Formula & Symmetry & Case & Method & Remark & Result \\
\hline
AlCrB$_{2}$O$_{6}$ & R$\bar{3}$ & temperature: 300, grain: 20 & r²SCAN+U & without scattering by spins & maximum directional κ$_{L}$ at 300 K from the r2SCAN+U phonon Boltzmann transport equation 43.48 W/m-K; orientation-averaged κ$_{ph}$ at 300 K with all elements monoisotopic (Boltzmann transport, r2SCAN with a Hubbard U correction) 42.25 W/m-K; κ$_{ph}$,a (300 K, r2SCAN+U BTE) 43.48 W/m-K; b-axis κ$_{L}$ at 300 K from the phonon BTE with r2SCAN+U 43.48 W/m-K; lattice thermal conductivity along the c axis at 300 K (BTE, r2SCAN+U) 37.55 W/m-K \\
AlNiO$_{2}$ & R$\bar{3}$m & temperature: 300 & Boltzmann equation in PET-OMat, on a structure that the potential relaxed and DFT didn't & - & off-diagonal fraction κ$_{OD}$/κ$_{L}$ at 300 K (phonon Boltzmann transport, MLFF) 0.61 %; τ$_{4ph}$⁻¹/τ$_{tot}$⁻¹ for heat-carrying phonons at T = 300 K (machine-learned potential, Boltzmann equation) 18.5 %; thermal-conductivity-weighted median phonon mean free path at 300 K from the BTE with a machine-learning interatomic potential 25.9 nm; 300 K lattice thermal conductivity (LTC) along a from the Peierls–Boltzmann equation using a machine-learned potential 27.96 W/m-K; lattice thermal conductivity along the b axis at 300 K from the Boltzmann transport equation with a machine-learning potential 27.96 W/m-K; c-axis lattice thermal conductivity at 300 K from the Boltzmann transport equation with a machine-learned potential 38.35 W/m-K \\
(001) SnBa$_{2}$O$_{2}$S$_{2}$ surface & I4/mmm & - & r²SCAN+rVV10 & - & surface energy γ 0.3 J m⁻² \\
Ru$_{8}$LiN & P3m1 & - & r2SCAN & - & volume per atom 13 Å3/atom \\